DFT results

r2SCAN meta-GGA gives amorphous HfO2 with a largely disordered CuZr overlayer, with 7 O/nm² at the interface (remark: a learned potential made the glass; this method failed its lab check) an effective work function of 3.785 eV. r2SCAN meta-GGA predicts that amorphous HfO2 with a Pd3Sr overlayer (remark: a learned potential made the glass; this method failed a lab check: effective work function on HfO₂) has an effective work function of 4.060 eV. r2SCAN meta-GGA predicts that amorphous SiO2 with a Cu3Ta overlayer (remark: a learned potential made the glass) has an effective work function of 4.035 eV, a work function of the parted electrode of 4.167 eV and a unrelaxed work of separation of 0.566 J/m². r2SCAN meta-GGA predicts that amorphous ZrO2 with a crystalline IrTa overlayer, with 2 O/nm² at the interface (remark: a learned potential made the glass; this method failed its lab check) has an effective work function of 4.152 eV.